Relaxed structures from a DFT study of these cases:
- dicarbonyl(cyclopentadienyl)(ethyl)ruthenium adsorbed on a full inhibitor layer of bis(dimethylamino)dimethylsilane (bound by SiMe2(NMe2)2 → SiC4H12N* + C2H6N*; 1.1 per nm²) on bare TiN(100)
- the reaction RuCpEt(CO)2 → Ru(C5H5)Et(CO)* + CO* (RuCpEt(CO)2 = dicarbonyl(cyclopentadienyl)(ethyl)ruthenium) at a full inhibitor layer of bis(dimethylamino)dimethylsilane (bound by SiMe2(NMe2)2 → SiC4H12N* + C2H6N*; 1.1 per nm²) on bare TiN(100)
- the reaction RuCpEt(CO)2 → Ru(C5H5)(CO)2* + Et* (RuCpEt(CO)2 = dicarbonyl(cyclopentadienyl)(ethyl)ruthenium) at a full inhibitor layer of bis(dimethylamino)dimethylsilane (bound by SiMe2(NMe2)2 → SiC4H12N* + C2H6N*; 1.1 per nm²) on bare TiN(100)
- the reaction [C2H6N]* + RuCpEt(CO)2 → [C2H6N]Ru(C5H5)Et(CO)* + CO (RuCpEt(CO)2 = dicarbonyl(cyclopentadienyl)(ethyl)ruthenium) at a full inhibitor layer of bis(dimethylamino)dimethylsilane (bound by SiMe2(NMe2)2 → SiC4H12N* + C2H6N*; 1.1 per nm²) on bare TiN(100)
- dicarbonyl(cyclopentadienyl)(ethyl)ruthenium adsorbed on a full inhibitor layer of bis(dimethylamino)dimethylsilane (bound by SiMe2(NMe2)2 → SiC4H12N* + C2H6N*; 1.1 per nm²), less one molecule per cell, on bare TiN(100)
- the reaction RuCpEt(CO)2 → Ru(C5H5)Et(CO)* + CO* (RuCpEt(CO)2 = dicarbonyl(cyclopentadienyl)(ethyl)ruthenium) at a full inhibitor layer of bis(dimethylamino)dimethylsilane (bound by SiMe2(NMe2)2 → SiC4H12N* + C2H6N*; 1.1 per nm²), less one molecule per cell, on bare TiN(100)
- the reaction RuCpEt(CO)2 → Ru(C5H5)(CO)2* + Et* (RuCpEt(CO)2 = dicarbonyl(cyclopentadienyl)(ethyl)ruthenium) at a full inhibitor layer of bis(dimethylamino)dimethylsilane (bound by SiMe2(NMe2)2 → SiC4H12N* + C2H6N*; 1.1 per nm²), less one molecule per cell, on bare TiN(100)
- the reaction [C2H6N]* + RuCpEt(CO)2 → [C2H6N]Ru(C5H5)Et(CO)* + CO (RuCpEt(CO)2 = dicarbonyl(cyclopentadienyl)(ethyl)ruthenium) at a full inhibitor layer of bis(dimethylamino)dimethylsilane (bound by SiMe2(NMe2)2 → SiC4H12N* + C2H6N*; 1.1 per nm²), less one molecule per cell, on bare TiN(100)

They can include metastable forms and reference structures, such as a clean host or a free molecule. Learned potentials proposed many of the starting structures, and made any amorphous part.

A slab (C12H36N84Si2Ti80), relaxed in r2SCAN+rVV10 with the first 80 atoms held:
214
Lattice="13.3585 0 0 0 13.3585 0 0 0 25" pbc="T T F"
N 0 0 6
N 6.679 0 6
Ti 4.676 0.668 6
Ti 11.355 0.668 6
N 2.672 1.336 6
N 9.351 1.336 6
Ti 0.668 2.004 6
Ti 7.347 2.004 6
N 5.343 2.672 6
N 12.023 2.672 6
Ti 3.34 3.34 6
Ti 10.019 3.34 6
N 1.336 4.008 6
N 8.015 4.008 6
Ti 6.011 4.676 6
Ti 12.691 4.676 6
N 4.008 5.343 6
N 10.687 5.343 6
Ti 2.004 6.011 6
Ti 8.683 6.011 6
N 0 6.679 6
N 6.679 6.679 6
Ti 4.676 7.347 6
Ti 11.355 7.347 6
N 2.672 8.015 6
N 9.351 8.015 6
Ti 0.668 8.683 6
Ti 7.347 8.683 6
N 5.343 9.351 6
N 12.023 9.351 6
Ti 3.34 10.019 6
Ti 10.019 10.019 6
N 1.336 10.687 6
N 8.015 10.687 6
Ti 6.011 11.355 6
Ti 12.691 11.355 6
N 4.008 12.023 6
N 10.687 12.023 6
Ti 2.004 12.691 6
Ti 8.683 12.691 6
Ti 0 0 8.112
Ti 6.679 0 8.112
N 4.676 0.668 8.112
N 11.355 0.668 8.112
Ti 2.672 1.336 8.112
Ti 9.351 1.336 8.112
N 0.668 2.004 8.112
N 7.347 2.004 8.112
Ti 5.343 2.672 8.112
Ti 12.023 2.672 8.112
N 3.34 3.34 8.112
N 10.019 3.34 8.112
Ti 1.336 4.008 8.112
Ti 8.015 4.008 8.112
N 6.011 4.676 8.112
N 12.691 4.676 8.112
Ti 4.008 5.343 8.112
Ti 10.687 5.343 8.112
N 2.004 6.011 8.112
N 8.683 6.011 8.112
Ti 0 6.679 8.112
Ti 6.679 6.679 8.112
N 4.676 7.347 8.112
N 11.355 7.347 8.112
Ti 2.672 8.015 8.112
Ti 9.351 8.015 8.112
N 0.668 8.683 8.112
N 7.347 8.683 8.112
Ti 5.343 9.351 8.112
Ti 12.023 9.351 8.112
N 3.34 10.019 8.112
N 10.019 10.019 8.112
Ti 1.336 10.687 8.112
Ti 8.015 10.687 8.112
N 6.011 11.355 8.112
N 12.691 11.355 8.112
Ti 4.008 12.023 8.112
Ti 10.687 12.023 8.112
N 2.004 12.691 8.112
N 8.683 12.691 8.112
Ti 4.693 0.659 10.228
Ti 11.388 0.658 10.207
N 2.677 1.332 10.238
N 9.36 1.338 10.237
Ti 0.658 1.974 10.215
Ti 7.33 1.991 10.228
N 5.341 2.668 10.232
N 12.023 2.673 10.236
Ti 3.344 3.327 10.219
Ti 10.023 3.356 10.229
N 1.33 4.001 10.237
N 8.013 4.008 10.231
Ti 6.007 4.671 10.218
Ti 12.671 4.695 10.239
N 4.006 5.35 10.235
N 10.687 5.345 10.24
Ti 1.999 6.017 10.223
Ti 8.712 6.017 10.23
N -0.001 6.68 10.233
N 6.681 6.679 10.236
Ti 11.355 7.333 10.212
Ti 4.679 7.373 10.2
N 2.671 8.02 10.231
N 9.344 8.019 10.238
Ti 0.656 8.675 10.223
Ti 7.316 8.697 10.224
N 12.025 9.357 10.238
Ti 3.378 10.014 10.224
Ti 10.026 10.008 10.22
N 1.344 10.683 10.235
N 8.018 10.687 10.235
Ti 6.008 11.351 10.23
Ti 12.7 11.385 10.208
N 4.003 12.025 10.24
N 10.682 12.026 10.238
Ti 1.982 12.703 10.214
Ti 8.662 12.7 10.226
N 6.678 13.353 10.24
N 0.001 0 10.253
N 5.345 9.354 10.256
Ti 2.582 1.364 12.224
Ti 9.364 1.366 12.22
Ti 12.049 2.654 12.225
Ti 5.359 2.769 12.231
Ti 1.344 4.012 12.216
Ti 8.009 4.008 12.215
Ti 3.98 5.351 12.221
Ti 0.1 6.656 12.239
Ti 6.668 6.656 12.221
Ti 2.683 8.037 12.223
Ti 9.27 8.055 12.224
Ti 12.045 9.436 12.218
Ti 1.327 10.686 12.212
Ti 8.018 10.685 12.223
Ti 3.98 11.932 12.229
Ti 10.666 12.035 12.224
N 11.348 0.671 12.348
Ti 10.638 5.232 12.317
N 4.669 7.326 12.32
N 6.011 11.363 12.348
N 2.017 12.681 12.337
Ti 6.803 13.34 12.309
N 0.668 2.011 12.371
N 7.345 2.013 12.368
N 3.334 3.337 12.383
N 10.018 3.32 12.404
N 6.004 4.685 12.398
N 12.698 4.678 12.38
N 2.014 6.017 12.398
N 8.676 6.02 12.368
N 0.665 8.691 12.381
N 7.35 8.679 12.387
N 3.332 10.021 12.361
N 10.021 10.021 12.385
N 12.683 11.344 12.36
N 8.707 12.693 12.394
Ti 5.361 9.331 12.522
Ti 0 13.328 12.525
N 4.657 0.676 12.67
N 11.361 7.375 12.698
Si 4.908 0.573 14.382
Si 11.368 7.098 14.402
N 5.218 9.165 14.522
N 0.009 13.287 14.515
N 6.607 0.059 14.646
H 3.122 9.086 14.636
N 10.689 5.458 14.672
H 0.501 6.516 14.677
H 12.842 1.925 14.792
H 7.398 2.012 14.849
H 5.232 3.066 14.809
H 0.855 11.385 14.782
H 3.867 11.652 14.791
H 12.541 4.458 14.865
H 8.68 6.105 14.861
H 7.269 9.215 14.949
H 6.147 11.353 14.86
H 9.288 8.403 14.985
H 8.563 0.698 15.069
H 8.941 4.374 15.102
H 3.942 7.567 15.101
C 4.009 8.674 15.134
H 7.862 11.783 15.052
H 2.737 12.987 15.092
C 4.67 2.226 15.238
H 3.616 2.513 15.215
H 11.106 3.46 15.15
C 13.09 7.138 15.155
H 0.11 8.164 15.159
C 3.781 12.674 15.189
C 7.531 1.016 15.265
C 12.712 0.953 15.28
C 11.547 4.451 15.307
C 9.359 5.372 15.288
H 6.498 7.668 15.333
C 10.32 8.332 15.343
C 6.348 8.77 15.325
H 10.749 9.335 15.262
C 0.143 12.068 15.264
C 6.831 12.1 15.259
H 11.622 0.782 15.394
H 12.548 11.512 15.365
H 13.033 6.792 16.193
H 3.94 8.96 16.197
H 13.132 1.041 16.296
H 4.982 2.149 16.285
H 0.518 12.254 16.284
H 4.023 12.593 16.254
H 7.395 1.053 16.354
H 11.63 4.615 16.39
H 9.413 5.515 16.376
H 10.272 8.065 16.404
H 6.226 9.072 16.379
H 6.714 12.147 16.351

A slab (C21H46N84O2RuSi2Ti80, net moment 0.9 μB), relaxed in r2SCAN+rVV10 with the first 80 atoms held:
236
Lattice="13.3585 0 0 0 13.3585 0 0 0 27.5" pbc="T T F"
N 0 0 6
N 6.679 0 6
Ti 4.676 0.668 6
Ti 11.355 0.668 6
N 2.672 1.336 6
N 9.351 1.336 6
Ti 0.668 2.004 6
Ti 7.347 2.004 6
N 5.343 2.672 6
N 12.023 2.672 6
Ti 3.34 3.34 6
Ti 10.019 3.34 6
N 1.336 4.008 6
N 8.015 4.008 6
Ti 6.011 4.676 6
Ti 12.691 4.676 6
N 4.008 5.343 6
N 10.687 5.343 6
Ti 2.004 6.011 6
Ti 8.683 6.011 6
N 0 6.679 6
N 6.679 6.679 6
Ti 4.676 7.347 6
Ti 11.355 7.347 6
N 2.672 8.015 6
N 9.351 8.015 6
Ti 0.668 8.683 6
Ti 7.347 8.683 6
N 5.343 9.351 6
N 12.023 9.351 6
Ti 3.34 10.019 6
Ti 10.019 10.019 6
N 1.336 10.687 6
N 8.015 10.687 6
Ti 6.011 11.355 6
Ti 12.691 11.355 6
N 4.008 12.023 6
N 10.687 12.023 6
Ti 2.004 12.691 6
Ti 8.683 12.691 6
Ti 0 0 8.112
Ti 6.679 0 8.112
N 4.676 0.668 8.112
N 11.355 0.668 8.112
Ti 2.672 1.336 8.112
Ti 9.351 1.336 8.112
N 0.668 2.004 8.112
N 7.347 2.004 8.112
Ti 5.343 2.672 8.112
Ti 12.023 2.672 8.112
N 3.34 3.34 8.112
N 10.019 3.34 8.112
Ti 1.336 4.008 8.112
Ti 8.015 4.008 8.112
N 6.011 4.676 8.112
N 12.691 4.676 8.112
Ti 4.008 5.343 8.112
Ti 10.687 5.343 8.112
N 2.004 6.011 8.112
N 8.683 6.011 8.112
Ti 0 6.679 8.112
Ti 6.679 6.679 8.112
N 4.676 7.347 8.112
N 11.355 7.347 8.112
Ti 2.672 8.015 8.112
Ti 9.351 8.015 8.112
N 0.668 8.683 8.112
N 7.347 8.683 8.112
Ti 5.343 9.351 8.112
Ti 12.023 9.351 8.112
N 3.34 10.019 8.112
N 10.019 10.019 8.112
Ti 1.336 10.687 8.112
Ti 8.015 10.687 8.112
N 6.011 11.355 8.112
N 12.691 11.355 8.112
Ti 4.008 12.023 8.112
Ti 10.687 12.023 8.112
N 2.004 12.691 8.112
N 8.683 12.691 8.112
N 0.002 0.002 10.246
Ti 4.694 0.664 10.247
Ti 11.393 0.656 10.204
N 2.678 1.336 10.246
N 9.364 1.338 10.235
Ti 0.67 2.002 10.237
Ti 7.335 1.991 10.221
N 5.336 2.672 10.237
N 12.026 2.674 10.242
Ti 3.323 3.353 10.249
Ti 10.026 3.358 10.224
N 1.331 4.003 10.218
N 8.008 4.009 10.231
Ti 5.984 4.674 10.224
N 10.692 5.343 10.24
Ti 2.011 5.982 10.245
Ti 8.704 6.018 10.221
N 0.007 6.675 10.24
N 6.678 6.679 10.236
Ti 11.352 7.33 10.228
Ti 4.672 7.357 10.208
N 2.669 8.013 10.235
N 9.34 8.019 10.235
Ti 0.657 8.673 10.221
Ti 7.309 8.7 10.221
N 12.024 9.354 10.235
Ti 3.387 10.018 10.217
Ti 10.026 10.008 10.218
N 1.345 10.681 10.232
N 8.018 10.687 10.233
Ti 6.01 11.353 10.226
Ti 12.7 11.378 10.202
N 4.003 12.029 10.239
N 10.682 12.026 10.234
Ti 1.974 12.701 10.211
Ti 8.661 12.701 10.224
N 6.678 13.355 10.235
Ti 12.699 4.686 10.26
N 4.005 5.347 10.267
N 5.344 9.352 10.251
Ti 2.581 1.343 12.23
Ti 9.366 1.363 12.218
Ti 12.041 2.648 12.231
Ti 5.361 2.768 12.242
Ti 8.014 4.008 12.212
Ti 0.093 6.667 12.246
Ti 6.664 6.658 12.221
Ti 2.685 8.037 12.222
Ti 9.271 8.054 12.219
Ti 12.041 9.435 12.212
Ti 1.327 10.685 12.21
Ti 8.018 10.686 12.22
Ti 3.987 11.935 12.225
Ti 10.666 12.034 12.219
N 11.347 0.666 12.345
N 0.653 1.974 12.345
N 3.364 3.318 12.345
Ti 1.346 4.005 12.343
Ti 10.637 5.233 12.32
N 4.673 7.345 12.294
N 12.683 11.339 12.347
N 6.015 11.364 12.33
N 2.015 12.678 12.34
Ti 6.807 13.342 12.306
N 7.35 2.013 12.358
N 10.015 3.32 12.401
N 6.026 4.683 12.37
N 12.669 4.688 12.363
Ti 3.982 5.365 12.389
N 2.006 6.042 12.376
N 8.673 6.022 12.352
N 0.666 8.695 12.374
N 7.347 8.683 12.388
N 3.336 10.021 12.355
N 10.02 10.021 12.378
N 8.71 12.691 12.387
Ti 13.353 13.325 12.54
N 4.668 0.661 12.638
Ti 5.36 9.332 12.569
N 11.354 7.377 12.664
Si 4.948 0.617 14.362
Si 11.379 7.109 14.379
C 1.383 3.697 14.466
O 4.036 5.427 14.471
N 5.232 9.218 14.527
N 13.338 13.242 14.511
N 6.633 0.051 14.617
H 5.352 3.131 14.65
N 10.659 5.493 14.644
H 0.513 6.459 14.656
H 3.134 9.369 14.659
H 0.996 11.417 14.743
H 12.561 1.8 14.799
H 7.467 1.989 14.846
H 12.477 4.444 14.836
H 6.118 11.356 14.834
H 3.802 11.763 14.814
H 8.667 6.204 14.86
H 7.284 8.993 14.904
H 8.605 0.643 15.044
H 9.353 8.495 14.972
H 7.841 11.738 15.034
C 4.811 2.304 15.132
H 8.879 4.468 15.098
C 13.109 7.116 15.102
H 0.152 8.133 15.091
H 2.75 13.152 15.123
C 7.581 0.984 15.244
H 3.773 2.628 15.205
H 11.018 3.496 15.174
C 3.99 9.027 15.249
H 10.852 9.366 15.247
C 0.229 12.027 15.241
C 6.819 12.087 15.235
C 3.779 12.79 15.205
C 12.594 0.829 15.301
C 11.495 4.475 15.295
C 9.332 5.451 15.273
C 10.384 8.38 15.322
H 12.685 11.394 15.34
C 6.323 8.794 15.38
H 11.547 0.511 15.473
H 3.845 7.973 15.526
O 1.393 3.381 15.565
H 6.26 7.717 15.615
C 3.936 5.443 15.677
H 6.574 4.553 16.048
H 13.04 6.797 16.147
H 5.209 2.272 16.151
H 3.984 9.598 16.193
H 7.446 1.014 16.332
H 13.055 0.993 16.286
H 6.304 9.32 16.348
H 6.701 12.144 16.325
H 0.598 12.23 16.258
H 4.031 12.709 16.268
H 11.603 4.665 16.371
H 9.405 5.589 16.357
H 10.333 8.108 16.381
H 1.895 7.797 16.869
C 6.751 4.792 17.102
H 7.06 5.84 17.136
H 7.606 4.188 17.443
Ru 3.7 5.535 17.432
C 2.226 7.213 17.713
H 0.724 5.547 17.813
H 5.223 3.507 17.93
C 5.503 4.575 17.94
C 1.607 6.027 18.205
H 4.023 8.348 18.435
C 3.362 7.502 18.531
H 5.724 4.812 18.987
C 2.345 5.6 19.347
C 3.421 6.497 19.537
H 2.142 4.719 19.937
H 4.182 6.416 20.297

A slab (C21H46N84O2RuSi2Ti80), relaxed in r2SCAN+rVV10 with the first 80 atoms held:
236
Lattice="13.3585 0 0 0 13.3585 0 0 0 27.5" pbc="T T F"
N 0 0 6
N 6.679 0 6
Ti 4.676 0.668 6
Ti 11.355 0.668 6
N 2.672 1.336 6
N 9.351 1.336 6
Ti 0.668 2.004 6
Ti 7.347 2.004 6
N 5.343 2.672 6
N 12.023 2.672 6
Ti 3.34 3.34 6
Ti 10.019 3.34 6
N 1.336 4.008 6
N 8.015 4.008 6
Ti 6.011 4.676 6
Ti 12.691 4.676 6
N 4.008 5.343 6
N 10.687 5.343 6
Ti 2.004 6.011 6
Ti 8.683 6.011 6
N 0 6.679 6
N 6.679 6.679 6
Ti 4.676 7.347 6
Ti 11.355 7.347 6
N 2.672 8.015 6
N 9.351 8.015 6
Ti 0.668 8.683 6
Ti 7.347 8.683 6
N 5.343 9.351 6
N 12.023 9.351 6
Ti 3.34 10.019 6
Ti 10.019 10.019 6
N 1.336 10.687 6
N 8.015 10.687 6
Ti 6.011 11.355 6
Ti 12.691 11.355 6
N 4.008 12.023 6
N 10.687 12.023 6
Ti 2.004 12.691 6
Ti 8.683 12.691 6
Ti 0 0 8.112
Ti 6.679 0 8.112
N 4.676 0.668 8.112
N 11.355 0.668 8.112
Ti 2.672 1.336 8.112
Ti 9.351 1.336 8.112
N 0.668 2.004 8.112
N 7.347 2.004 8.112
Ti 5.343 2.672 8.112
Ti 12.023 2.672 8.112
N 3.34 3.34 8.112
N 10.019 3.34 8.112
Ti 1.336 4.008 8.112
Ti 8.015 4.008 8.112
N 6.011 4.676 8.112
N 12.691 4.676 8.112
Ti 4.008 5.343 8.112
Ti 10.687 5.343 8.112
N 2.004 6.011 8.112
N 8.683 6.011 8.112
Ti 0 6.679 8.112
Ti 6.679 6.679 8.112
N 4.676 7.347 8.112
N 11.355 7.347 8.112
Ti 2.672 8.015 8.112
Ti 9.351 8.015 8.112
N 0.668 8.683 8.112
N 7.347 8.683 8.112
Ti 5.343 9.351 8.112
Ti 12.023 9.351 8.112
N 3.34 10.019 8.112
N 10.019 10.019 8.112
Ti 1.336 10.687 8.112
Ti 8.015 10.687 8.112
N 6.011 11.355 8.112
N 12.691 11.355 8.112
Ti 4.008 12.023 8.112
Ti 10.687 12.023 8.112
N 2.004 12.691 8.112
N 8.683 12.691 8.112
N 0.004 -0.001 10.244
Ti 11.369 0.62 10.213
N 2.671 1.325 10.231
N 9.361 1.338 10.238
Ti 0.656 1.974 10.2
Ti 7.333 1.986 10.221
N 5.341 2.668 10.23
N 12.019 2.66 10.237
Ti 3.344 3.332 10.208
Ti 10.031 3.357 10.229
N 1.329 4.005 10.229
N 8.015 4.005 10.228
Ti 6.007 4.672 10.213
Ti 12.667 4.693 10.229
N 10.687 5.343 10.236
N 4.006 5.353 10.231
Ti 1.997 6.02 10.217
Ti 8.711 6.014 10.226
N 6.68 6.68 10.231
N 13.356 6.688 10.241
Ti 11.344 7.33 10.239
Ti 4.676 7.38 10.195
N 2.668 8.021 10.229
N 9.347 8.029 10.237
Ti 0.667 8.704 10.231
Ti 7.329 8.696 10.228
N 12.023 9.354 10.244
Ti 3.37 10.017 10.227
Ti 10.039 10.05 10.227
N 8.017 10.689 10.239
Ti 6.004 11.355 10.241
Ti 12.677 11.382 10.217
N 4.002 12.022 10.238
Ti 1.978 12.668 10.231
Ti 8.691 12.69 10.223
N 6.688 13.35 10.247
Ti 4.687 0.656 10.262
N 5.347 9.355 10.254
N 1.334 10.683 10.267
N 10.684 12.022 10.258
Ti 2.588 1.376 12.209
Ti 9.37 1.364 12.217
Ti 12.059 2.66 12.228
Ti 5.355 2.765 12.218
Ti 1.34 4.015 12.206
Ti 8.005 4.006 12.212
Ti 3.979 5.348 12.217
Ti 0.089 6.658 12.237
Ti 6.661 6.652 12.211
Ti 2.684 8.033 12.226
Ti 9.254 8.039 12.231
Ti 12.048 9.431 12.223
Ti 8.013 10.697 12.227
Ti 3.984 11.92 12.248
Ti 6.784 0.02 12.315
N 11.356 0.677 12.344
N 0.675 2.025 12.294
Ti 10.65 5.221 12.318
N 4.668 7.318 12.302
N 3.344 10.005 12.328
N 12.687 11.352 12.344
N 2.018 12.691 12.323
N 7.348 2.022 12.353
N 3.331 3.341 12.372
N 10.017 3.316 12.395
N 6.003 4.684 12.394
N 12.701 4.671 12.376
N 2.009 6.015 12.391
N 8.674 6.015 12.357
N 0.657 8.667 12.36
N 7.343 8.682 12.384
N 10.02 10.016 12.352
Ti 1.325 10.672 12.366
N 6.017 11.361 12.354
N 8.691 12.706 12.369
Ti 5.37 9.311 12.545
Ti 0.011 13.342 12.469
N 4.653 0.688 12.611
Ti 10.663 12.037 12.61
N 11.35 7.361 12.673
Si 4.78 0.436 14.339
Si 11.121 7.136 14.385
H 3.107 8.776 14.494
N 5.191 9.102 14.499
O 1.282 10.584 14.476
H 4.138 11.289 14.508
N 6.524 0.192 14.636
C 0.287 0.352 14.586
N 10.646 5.425 14.649
H 8.709 7.826 14.58
N 10.736 12.037 14.564
H 12.139 1.902 14.699
H 11.691 10.175 14.734
H 10.154 0.678 14.819
H 0.436 2.501 14.846
H 8.545 5.712 14.771
H 1.338 0.244 14.866
H 6.847 2.27 14.889
H 12.611 4.672 14.902
H 0.2 6.907 14.939
H 9.773 9.195 14.902
H 6.331 11.468 14.881
C 3.906 12.274 14.941
H 2.83 12.419 14.924
H 4.538 2.863 15.04
C 9.666 8.122 15.029
H 7.202 9.39 15.027
H 7.985 12.084 15.046
H 8.271 1.27 15.141
C 13.131 1.673 15.118
H 9.112 4.062 15.079
C 4.002 8.525 15.08
H 13.136 12.87 15.063
H 3.038 1.952 15.192
C 9.332 5.125 15.237
H 4.078 7.424 15.161
C 7.193 1.322 15.297
C 4.126 1.887 15.313
H 11.309 3.555 15.312
C 12.69 7.445 15.343
C 6.932 12.285 15.27
C 11.629 4.595 15.36
H 12.966 8.501 15.375
C 6.29 8.94 15.418
C 11.358 11.008 15.361
C 10.425 13.159 15.415
H 6.506 7.872 15.617
C 1.323 10.526 15.675
H 12.243 11.367 15.905
H 11.286 0.08 16.034
H 4.177 12.148 15.995
H 9.541 7.917 16.098
H 3.794 8.928 16.082
H 10.673 10.603 16.124
H 9.596 12.942 16.106
H 13.014 1.707 16.21
H 9.326 5.308 16.319
H 7.002 1.309 16.377
H 4.305 1.721 16.38
H 11.697 4.874 16.419
H 12.573 7.108 16.376
H 6.072 9.4 16.395
H 6.808 12.327 16.36
H 1.456 7.499 17.437
O 1.96 0.072 17.502
Ru 1.388 10.476 17.471
C 1.714 12.291 17.466
C 1.357 8.312 18.14
H 12.494 8.63 18.253
C 0.128 8.903 18.574
H 3.478 8.702 18.747
C 2.432 8.952 18.823
C 0.442 9.92 19.504
C 1.862 9.957 19.65
H 13.094 10.559 20.01
H 2.41 10.636 20.284

A slab (C20H46N84ORuSi2Ti80), relaxed in r2SCAN+rVV10 with the first 80 atoms held:
234
Lattice="13.3585 0 0 0 13.3585 0 0 0 27.5" pbc="T T F"
N 0 0 6
N 6.679 0 6
Ti 4.676 0.668 6
Ti 11.355 0.668 6
N 2.672 1.336 6
N 9.351 1.336 6
Ti 0.668 2.004 6
Ti 7.347 2.004 6
N 5.343 2.672 6
N 12.023 2.672 6
Ti 3.34 3.34 6
Ti 10.019 3.34 6
N 1.336 4.008 6
N 8.015 4.008 6
Ti 6.011 4.676 6
Ti 12.691 4.676 6
N 4.008 5.343 6
N 10.687 5.343 6
Ti 2.004 6.011 6
Ti 8.683 6.011 6
N 0 6.679 6
N 6.679 6.679 6
Ti 4.676 7.347 6
Ti 11.355 7.347 6
N 2.672 8.015 6
N 9.351 8.015 6
Ti 0.668 8.683 6
Ti 7.347 8.683 6
N 5.343 9.351 6
N 12.023 9.351 6
Ti 3.34 10.019 6
Ti 10.019 10.019 6
N 1.336 10.687 6
N 8.015 10.687 6
Ti 6.011 11.355 6
Ti 12.691 11.355 6
N 4.008 12.023 6
N 10.687 12.023 6
Ti 2.004 12.691 6
Ti 8.683 12.691 6
Ti 0 0 8.112
Ti 6.679 0 8.112
N 4.676 0.668 8.112
N 11.355 0.668 8.112
Ti 2.672 1.336 8.112
Ti 9.351 1.336 8.112
N 0.668 2.004 8.112
N 7.347 2.004 8.112
Ti 5.343 2.672 8.112
Ti 12.023 2.672 8.112
N 3.34 3.34 8.112
N 10.019 3.34 8.112
Ti 1.336 4.008 8.112
Ti 8.015 4.008 8.112
N 6.011 4.676 8.112
N 12.691 4.676 8.112
Ti 4.008 5.343 8.112
Ti 10.687 5.343 8.112
N 2.004 6.011 8.112
N 8.683 6.011 8.112
Ti 0 6.679 8.112
Ti 6.679 6.679 8.112
N 4.676 7.347 8.112
N 11.355 7.347 8.112
Ti 2.672 8.015 8.112
Ti 9.351 8.015 8.112
N 0.668 8.683 8.112
N 7.347 8.683 8.112
Ti 5.343 9.351 8.112
Ti 12.023 9.351 8.112
N 3.34 10.019 8.112
N 10.019 10.019 8.112
Ti 1.336 10.687 8.112
Ti 8.015 10.687 8.112
N 6.011 11.355 8.112
N 12.691 11.355 8.112
Ti 4.008 12.023 8.112
Ti 10.687 12.023 8.112
N 2.004 12.691 8.112
N 8.683 12.691 8.112
Ti 4.687 0.668 10.138
Ti 11.375 0.646 10.227
N 2.682 1.33 10.248
N 9.358 1.34 10.234
Ti 0.669 1.978 10.234
Ti 7.329 1.989 10.227
N 5.34 2.664 10.245
N 12.026 2.664 10.246
Ti 3.347 3.319 10.224
Ti 10.028 3.357 10.229
N 1.334 4.002 10.24
N 8.013 4.006 10.233
Ti 6.002 4.667 10.222
Ti 12.67 4.688 10.231
N 4.007 5.348 10.238
N 10.688 5.345 10.24
Ti 2.004 6.016 10.22
Ti 8.71 6.015 10.231
N 0.001 6.682 10.236
N 6.68 6.675 10.238
Ti 11.352 7.334 10.218
Ti 4.681 7.375 10.2
N 2.673 8.022 10.233
N 9.342 8.021 10.234
Ti 0.665 8.688 10.224
Ti 7.314 8.691 10.225
N 12.024 9.354 10.234
Ti 3.376 10.016 10.221
Ti 10.028 10.02 10.214
N 1.343 10.69 10.233
N 8.014 10.687 10.229
Ti 6.006 11.357 10.224
Ti 12.685 11.381 10.229
N 4.007 12.034 10.244
N 10.679 12.024 10.237
Ti 1.989 12.705 10.222
Ti 8.669 12.701 10.216
N 6.672 13.357 10.237
N 0.001 -0.001 10.271
N 5.344 9.357 10.255
Ti 9.368 1.366 12.221
Ti 12.054 2.652 12.24
Ti 1.347 4.009 12.221
Ti 8.009 4.007 12.217
Ti 3.98 5.345 12.225
Ti 0.1 6.662 12.229
Ti 6.663 6.656 12.223
Ti 2.684 8.04 12.226
Ti 9.261 8.052 12.223
Ti 12.058 9.438 12.211
Ti 1.338 10.692 12.229
Ti 8.004 10.685 12.211
Ti 3.999 11.958 12.23
Ti 2.6 1.36 12.258
Ti 5.354 2.753 12.254
Ti 10.653 5.234 12.318
N 4.669 7.327 12.324
N 10.01 10.003 12.332
N 6.012 11.369 12.339
Ti 10.642 12.025 12.297
N 2.02 12.704 12.304
N 8.685 12.696 12.334
Ti 6.797 13.352 12.309
N 11.351 0.668 12.384
N 0.674 2.005 12.385
N 7.343 2.013 12.357
N 3.339 3.337 12.395
N 10.023 3.324 12.401
N 6.004 4.675 12.397
N 12.704 4.679 12.368
N 2.012 6.02 12.398
N 8.678 6.018 12.374
N 0.669 8.69 12.381
N 7.341 8.679 12.388
N 3.34 10.038 12.353
N 12.681 11.344 12.372
Ti 13.34 13.305 12.414
Ti 5.352 9.344 12.528
N 11.369 7.382 12.665
N 4.646 0.646 12.882
H 2.006 11.711 14.279
Si 11.245 7.189 14.379
N 5.173 9.199 14.524
O 10.374 11.86 14.492
N 6.817 0.068 14.605
Si 5.088 0.566 14.555
H 2.162 0.759 14.551
H 3.074 9.152 14.619
N 10.754 5.492 14.655
H 8.947 8.212 14.698
H 0.461 10.89 14.717
H 7.606 2.023 14.801
H 5.447 3.067 14.843
H 6.385 11.362 14.821
H 8.116 11.793 14.838
N 0.388 12.984 14.836
H 8.799 0.71 14.919
H 12.747 4.81 14.868
H 8.684 5.873 14.87
H 0.377 6.985 14.9
C 1.132 11.723 14.949
H 0.735 1.687 15.034
H 7.214 9.247 14.993
H 11.5 1.481 15.114
H 11.507 3.575 15.072
H 9.172 4.186 15.102
H 3.868 7.623 15.099
C 3.949 8.73 15.126
H 10.236 9.341 15.108
C 1.254 0.744 15.188
C 7.776 1.017 15.177
C 9.943 8.289 15.152
H 13.09 8.581 15.246
H 4.241 11.636 15.2
C 7.114 12.094 15.158
C 11.757 4.618 15.276
C 9.455 5.23 15.287
C 12.856 7.513 15.285
C 6.286 8.798 15.346
C 11.152 12.193 15.329
C 4.924 2.253 15.364
H 3.869 2.538 15.408
H 6.436 7.696 15.351
C 4.27 12.64 15.641
H 1.534 11.537 15.948
H 3.268 12.912 15.948
H 1.614 0.709 16.228
C 11.732 1.367 16.182
H 9.807 8.008 16.202
H 3.876 9.023 16.186
H 7.71 1.029 16.272
H 12.747 7.228 16.337
H 7.116 12.112 16.257
H 12.603 1.998 16.389
H 5.316 2.238 16.385
H 11.78 4.748 16.366
H 9.501 5.375 16.375
H 6.144 9.096 16.398
H 4.88 12.557 16.547
Ru 12.333 12.72 16.511
H 10.14 2.775 16.724
H 9.761 1.086 17.056
C 10.568 1.819 17.051
H 0.357 10.183 17.576
C 13.253 11.093 17.926
H 11.081 10.573 18.008
H 10.88 1.952 18.09
C 11.862 11.305 18.149
H 1.622 12.481 18.181
C 0.56 12.301 18.271
C 11.676 12.633 18.641
C 12.969 13.239 18.718
H 13.177 0.891 19.036
H 10.744 13.07 18.96
